With LAK ΔSCF on r²SCAN geometries, we obtain for a Ga atom (neighbours O at 1.82, 1.83, 1.85 and 1.87 Å; nearest metal Zn at 3.05 Å) in a-InGaZnO (In:Ga:Zn = 1:3:6) (no defects, quench #6) (remark: not checked against measurements; a learned potential made the glass) a core-electron binding energy shift ΔCEBE of Ga 2p from the Ga mean in the defect-free film of -0.30 eV.
With r²SCAN+rVV10, we obtain for the reaction Ga(CH3)3(g) → Ga(CH3)2* + CH3* (dissociative adsorption; Ga(CH3)2 goes to the As atom and CH3 to the Ga atom) at two bonded surface atoms (bare Ga and bare As) on bare (110) face of GaAs with −3.0% strain parallel to the surface (A = 1.27 nm² per surface cell) a length of the newly formed Ga-As bond in the product of 2.43 Å and a length of the newly formed C-Ga bond in the product of 1.97 Å.
With PBEsol, we obtain for the band of the Si-N stretch of NH2 bonded to Si (mixed with the motion of the slab's own bonds; 7 modes per cell) at the reacting site before the step N-H* + HfI4 → N-HfI3* + HI on β-Si3N4(0001) functionalized with NH2 at 6.0/nm² and NH at 6.0/nm² (in-plane cell area of 1.5 nm²) a mean bond distance of the stretching bonds of 1.732 Å.
Calculations on the cubic SrTiO3(111) surface [Pm-3m] (cubic perovskite structure, 15.8 Å slab, relaxed in the 1×1 cell, a cut that shares one atomic plane's atoms between the two sides, with O outermost on one side and Sr and O on the other, on the side cut with Sr and O outermost, for the O atom 2.14 Å below the outermost atom) with r²SCAN (remark: in r2SCAN the structure is unstable, or nearly so, even before it's strained; may depend on the slab's thickness) yield a vertical shift from the bulk lattice site (positive towards the vacuum) of 0.35 Å, an in-plane displacement from the bulk position of 0.31 Å, a partial charge from Bader analysis of -1.36 e and a d_min(O-Ti) of 1.916 Å.